Simulation summary

DFT (r2SCAN) gives V2Ni9Pt in P4/mmm a free-carrier plasma frequency of 3.24 eV, a r.m.s. Fermi speed of 3.02 ×10⁵ m/s, a resistivity–mean free path product (ρλ) of 15.9 ×10⁻¹⁶ Ω m², a lowest plasma frequency ω_p of 1.80 eV, a maximum plasma energy ħω_p of 3.75 eV and a resistivity–mean free path product along the best axis of 12.0 ×10⁻¹⁶ Ω m². DFT (r2SCAN) predicts that Mg14AgIn in P4/mmm has a free-carrier plasma frequency of 6.61 eV, a r.m.s. Fermi speed of 9.83 ×10⁵ m/s, a resistivity–mean free path product (ρλ) of 11.6 ×10⁻¹⁶ Ω m², a lowest plasma frequency ω_p of 6.50 eV, a maximum plasma energy ħω_p of 6.82 eV and a resistivity–mean free path product along the best axis of 11.0 ×10⁻¹⁶ Ω m². DFT (r2SCAN) gives La3YGa4 in P4/mmm a free-carrier plasma frequency of 3.37 eV, a r.m.s. Fermi speed of 5.28 ×10⁵ m/s, a resistivity–mean free path product (ρλ) of 26.8 ×10⁻¹⁶ Ω m², a lowest plasma frequency ω_p of 2.63 eV, a maximum plasma energy ħω_p of 3.69 eV and a resistivity–mean free path product along the best axis of 22.6 ×10⁻¹⁶ Ω m². DFT (r2SCAN) gives Hf3ZrAl8 in P3m1 a free-carrier plasma frequency of 2.07 eV, a r.m.s. Fermi speed of 2.99 ×10⁵ m/s, a resistivity–mean free path product (ρλ) of 42.1 ×10⁻¹⁶ Ω m², a lowest plasma frequency ω_p of 1.97 eV, a maximum plasma energy ħω_p of 2.26 eV and a resistivity–mean free path product along the best axis of 41.5 ×10⁻¹⁶ Ω m². DFT (r2SCAN) predicts that Y3Fe7Al2 in R-3m has a free-carrier plasma frequency of 3.22 eV, a r.m.s. Fermi speed of 3.21 ×10⁵ m/s, a resistivity–mean free path product (ρλ) of 18.4 ×10⁻¹⁶ Ω m², a lowest plasma frequency ω_p of 2.75 eV, a maximum plasma energy ħω_p of 3.99 eV and a resistivity–mean free path product along the best axis of 15.4 ×10⁻¹⁶ Ω m². DFT (r2SCAN) predicts that SrNi2Rh3 in P6/mmm has a free-carrier plasma frequency of 4.56 eV, a r.m.s. Fermi speed of 3.56 ×10⁵ m/s, a resistivity–mean free path product (ρλ) of 9.23 ×10⁻¹⁶ Ω m², a lowest plasma frequency ω_p of 3.94 eV, a maximum plasma energy ħω_p of 4.84 eV and a resistivity–mean free path product along the best axis of 8.88 ×10⁻¹⁶ Ω m². DFT (r2SCAN) gives Sc2FeCu in Fm-3m a free-carrier plasma frequency of 3.72 eV, a r.m.s. Fermi speed of 3.02 ×10⁵ m/s and a resistivity–mean free path product (ρλ) of 11.8 ×10⁻¹⁶ Ω m². r2SCAN+rVV10 predicts that Hf3TiBi4 in Pmmn has a free-carrier plasma frequency of 4.03 eV, a r.m.s. Fermi speed of 5.19 ×10⁵ m/s, a resistivity–mean free path product (ρλ) of 16.5 ×10⁻¹⁶ Ω m², a lowest plasma frequency ω_p of 2.86 eV, a maximum plasma energy ħω_p of 4.55 eV and a resistivity–mean free path product along the best axis of 13.3 ×10⁻¹⁶ Ω m². DFT (r2SCAN) predicts that BaPd3As in P4/nmm has a free-carrier plasma frequency of 2.92 eV, a r.m.s. Fermi speed of 3.62 ×10⁵ m/s, a resistivity–mean free path product (ρλ) of 22.4 ×10⁻¹⁶ Ω m², a lowest plasma frequency ω_p of 2.88 eV, a maximum plasma energy ħω_p of 2.99 eV and a resistivity–mean free path product along the best axis of 19.7 ×10⁻¹⁶ Ω m². DFT (r2SCAN) gives Hf in P63/mmc a free-carrier plasma frequency of 4.39 eV, a r.m.s. Fermi speed of 3.81 ×10⁵ m/s, a resistivity–mean free path product (ρλ) of 10.2 ×10⁻¹⁶ Ω m², a lowest plasma frequency ω_p of 3.47 eV, a maximum plasma energy ħω_p of 4.78 eV and a resistivity–mean free path product along the best axis of 8.72 ×10⁻¹⁶ Ω m². DFT (r2SCAN) gives Ag14ZnSn in Amm2 a free-carrier plasma frequency of 6.40 eV, a r.m.s. Fermi speed of 9.87 ×10⁵ m/s, a resistivity–mean free path product (ρλ) of 13.0 ×10⁻¹⁶ Ω m², a lowest plasma frequency ω_p of 5.92 eV, a maximum plasma energy ħω_p of 6.68 eV and a resistivity–mean free path product along the best axis of 11.5 ×10⁻¹⁶ Ω m². DFT (r2SCAN) predicts that La2Ni2Ge in Immm has a free-carrier plasma frequency of 2.51 eV, a r.m.s. Fermi speed of 3.80 ×10⁵ m/s, a resistivity–mean free path product (ρλ) of 31.5 ×10⁻¹⁶ Ω m², a lowest plasma frequency ω_p of 2.35 eV, a maximum plasma energy ħω_p of 2.77 eV and a resistivity–mean free path product along the best axis of 27.9 ×10⁻¹⁶ Ω m².